Computed values

nitrogen on the oxygen site near the interface of a-Al₂O₃ on a-InGa₃Zn₂O₈, 0.2 Å into the amorphous InGa3Zn2O8 from interface 1, at a site bonded to 1 Al + 1 Ga + 1 Zn by TASK (remark: one site in one model; a nearby site is lower; a lower state of another sort isn't counted; includes a wider rearrangement of the stack; not converged with the cell's size; the same calculation in HSE06 missed its lab check) -> +3/+2 CTL referenced to the VBM of amorphous InGa₃Zn₂O₈ 1.37 eV
In on Hf's site near the interface of amorphous HfO2 on amorphous InGa3Zn2O8, 2.2 Å into the amorphous HfO2 from interface 2, at a site bonded to 6 O by DFT-HSE06 (remark: one site in one model; a metastable level; the glass itself may hold the carrier; this method missed its lab check) -> 0/-1 CTL referenced to the VBM of amorphous InGa₃Zn₂O₈ 0.95 eV, energy from the 0/-1 transition level up to the amorphous InGa₃Zn₂O₈ CBM 1.91 eV, 0/-1 CTL referenced to the VBM of amorphous HfO₂ 0.87 eV, energy from the 0/-1 transition level up to the amorphous HfO₂ CBM 4.69 eV